Computed values

| Compound | Case | Functional | Remark | Result |
|---|---|---|---|---|
| bare CoSi2(111) slab whose topmost trilayer is Si–Co–Si | surface Si atom (bonded to 3 Co and 3 Si, and to Se of the adsorbate; level with the adsorbate-free surface's top heavy atom) beside reacted H2Se (split into HSe (on Co and Si) and H (on Co)), adsorbate coverage of 0.91 per nm² | RPBE ΔSCF on r2SCAN+rVV10 geometries | its lab check passed, but had no case like this; other products may be lower | Si 2p3/2 binding energy (referenced to the Fermi level, calibrated to one measured line) 99.42 eV; ΔBE(Si 2p3/2) vs. the substrate peak -0.07 eV |
| dehydrated a-SiO2 surface carrying free OH groups (1.4 per nm²) alongside strained, exposed Si atoms | surface Si atom (bonded to 5 O; 2.0 Å below the adsorbate-free surface's top heavy atom) beside reacted SiHCl3 (split into Cl3Si (on O) and H (on Si)), adsorbate coverage of 0.69 per nm² | r2SCAN ΔSCF on r2SCAN+rVV10 geometries | its lab check passed, but had no case like this; one small patch, and a learned potential made the glass; the surface is metastable, as it has a lower form; other products may be lower | Si 2p3/2 binding energy (referenced to the vacuum level of the adsorbate-free surface, calibrated to one measured line) 109.57 eV; ΔBE(Si 2p3/2) vs. the substrate peak 0.76 eV; initial-state contribution to the Si 2p3/2 core-level shift relative to the substrate peak 0.96 eV; final-state (screening) contribution to the Si 2p3/2 binding energy shift from the substrate line -0.20 eV |
| bare Si(100), with buckled dimers (p(2×2)) | Si atom (bonded to N and 3 C; one of 2 alike) of intact adsorbed SiMe3(NHSiMe3), coverage 0.85 per nm² | PBEsol ΔSCF on r2SCAN+rVV10 geometries | its lab check passed, but had no case like this; at best metastable, as a reacted form is lower | Si 2p3/2 binding energy (referenced to the vacuum level of the adsorbate-free surface, calibrated to one measured line) 106.53 eV; ΔBE(Si 2p3/2) vs. the substrate peak 2.19 eV |
| β-Si3N4 (0001) with surface densities of 6.0 nm⁻² for NH2 and 6.0 nm⁻² for NH | surface Si atom (bonded to 3 N, and to O of the adsorbate; 1.4 Å below the adsorbate-free surface's top heavy atom) beside reacted butanal (turned into C4H10NO (with NH2 from the slab, on Si)), adsorbate coverage of 0.67 per nm² | r2SCAN ΔSCF on r2SCAN+rVV10 geometries | its lab check passed, but had no case like this; other products may be lower | Si 2p3/2 binding energy (referenced to the vacuum level of the adsorbate-free surface, calibrated to one measured line) 105.07 eV; ΔBE(Si 2p3/2) vs. the substrate peak 0.40 eV; initial-state contribution to the Si 2p3/2 core-level shift relative to the substrate peak 0.18 eV; final-state (screening) contribution to the Si 2p3/2 binding energy shift from the substrate line 0.22 eV |
| pristine (0001) facet of α-phase Al2O3 | Si atom (bonded to 4 F, and to O of the surface) of intact adsorbed SiF4, adsorbate coverage of 0.73 per nm² | PBEsol ΔSCF on r2SCAN+rVV10 geometries | its lab check passed, but had no case like this; partly dissociated, with a bond stretched by over 18%; a bond of the surface opens | Si 2p3/2 binding energy (referenced to the vacuum level of the adsorbate-free surface, calibrated to one measured line) 109.63 eV |
| bare RuAl(110) | Si atom (bonded to O and 3 C) of intact adsorbed SiMe3(OMe), coverage 1.00 per nm² | PBEsol ΔSCF on r2SCAN+rVV10 geometries | its lab check passed, but had no case like this; at best metastable, as a reacted form is lower; the hole is probably overscreened in this small cell | Si 2p3/2 binding energy (referenced to the Fermi level, calibrated to one measured line) 101.39 eV |
| clean NiSi(010) slab (Miller indices referred to the Pnma cell with b shortest) | surface Si atom (bonded to 4 Ni and Si, and to W of the adsorbate; 0.1 Å above the adsorbate-free surface's top heavy atom) beside reacted WCl6 (split into Cl4W (on Ni and Si) and 2 × Cl (on Si)), adsorbate coverage of 0.89 per nm² | r2SCAN ΔSCF on r2SCAN+rVV10 geometries | its lab check passed, but had no case like this; the thin slab distorts; the surface is metastable, as it has a lower form; other products may be lower | Si 2p3/2 binding energy (referenced to the Fermi level, calibrated to one measured line) 99.09 eV; ΔBE(Si 2p3/2) vs. the substrate peak -0.48 eV; initial-state contribution to the Si 2p3/2 core-level shift relative to the substrate peak -0.42 eV; final-state (screening) contribution to the Si 2p3/2 binding energy shift from the substrate line -0.06 eV |